Computed values

InBNP (No. 160) by DFT (PBEsol) → V/N 13.7 Å3/atom